Task: estimate the HSE06 result for monoclinic Rb2Er2ZrS6 in C2/m (remark: 4f levels left out).
Answer: calculated band gap 2.77 eV

Task: estimate the r²SCAN result for trigonal PbFePtO6 in P-3.
Answer: calculated band gap 0.26 eV

Q: What does HSE06 give for monoclinic Hf3Te4 in C2/m?
A: The calculated band gap is 0.00 eV.

Q: What does HSE06 give for monoclinic RbMg2In2Cl7 in C2/m?
A: The calculated band gap is 4.24 eV.

Q: What does r²SCAN give for hexagonal BaPt5 in P6/mmm?
A: The calculated band gap is 0.00 eV.

Task: estimate the r²SCAN result for Ba2SrRhO6 in Fm-3m.
Answer: calculated band gap 0.45 eV

Task: estimate the HSE06 result for tetragonal Cs2RbHg2Br7 in I4/mmm.
Answer: calculated band gap 0.75 eV

Q: What does HSE06 give for Gd2S3-type scandium(III) oxide?
A: The calculated band gap is 3.97 eV.
In experiments on Sc2O3 (bixbyite, Ia-3), the band gap is 6.3 eV.